First-principles data

[r2SCAN+rVV10] a 5-atom Zn cluster on bare TaC(100), lowest flat-lying form: closest Zn···Zn contact within the cluster = 2.50 Å, shortest interatomic distance to C in the surface = 2.08 Å, net Bader charge of the cluster = 0.34 e, net Hirshfeld spin moment of the cluster = 0.0 μ_B, energy to detach the cluster from the support with its shape held frozen (positive if bound) = 6.00 eV
[ωB97M-V//ωB97X-D3(BJ)] the gas-phase ligand exchange TaF5 + BBr3 → TaBrF4 + BBr2F (remark: not checked against measurements): enthalpy change of the reaction at 298 K = -35.6 kJ mol⁻¹, reaction free energy ΔG at 100 °C and 1 bar = -41.7 kJ mol⁻¹, reaction free energy ΔG at 200 °C and 1 bar = -43.1 kJ mol⁻¹, reaction free energy ΔG at 300 °C and 1 bar = -44.5 kJ mol⁻¹, reaction free energy ΔG at 400 °C and 1 bar = -45.9 kJ mol⁻¹
[r2SCAN molecular dynamics] reconstructed amorphous InGaZnO4 with OH, then OH replaced by Cl at 5.2 per nm², recoil ejection of GaCl from the surface, kick along the outward normal to the group GaCl as a whole with ligands that it shared with its neighbours, which has 3 Ga-O and 1 Cl-In bonds to the surface and whose Ga lies 3.27 Å below the highest atom, 1.16 nm² cell at 0 K, one trajectory after a recoil of 15.49 eV (remark: a learned potential made the glass): max atomic displacement (slab atoms, at the time of GaCl escape) = 1.10 Å
[DD-PBE0 on HSE06 geometries] ferroelectric orthorhombic HfO2, H_i-Ti_Hf complex, charge 0, spin 1/2, about C1 symmetry, nucleus: O with 1 Ti at 2.09 Å and 3 Hf at 2.11 to 2.21 Å, 2.09 Å from the atom with the most spin (remark: the electron may be partly the host's own): isotropic ¹⁷O hyperfine constant A_iso = 2.44 MHz, ¹⁷O anisotropic HFCC A_aniso (A∥ = A_iso + 2A_aniso) = -1.62 MHz, ¹⁷O quadrupole coupling constant = -1.37 MHz, N↑ − N↓ in the atom's Voronoi cell = 0.007 electrons